Simulation summary

Q: What does r2SCAN give for Na interstitial at the 30° Shockley partial dislocation in Ge (space group Fd3̄m) (Burgers vector 1/6⟨112⟩, line along ⟨110⟩, glide plane (111), core structure: glide set, with its core atoms paired along the line, one defect per 16.1 Å of line)?
A: The nearest-neighbour distance of Na in the bulk, charge state +1 is 2.61 Å and the Löwdin atomic charge on Na in the bulk (q = +1) is 0.76 e.

Q: What does ωB97X-D3(BJ) give for the gas-phase protolysis Pt(MeCp)(CH3)3 + PH3 → Pt(MeCp)(CH3)2(PH2) + CH4?
A: The 298 K reaction entropy at 1 bar is -11.4 J/(mol K) and the reaction zero-point energy change ΔE_ZPE is 6.3 kJ mol⁻¹.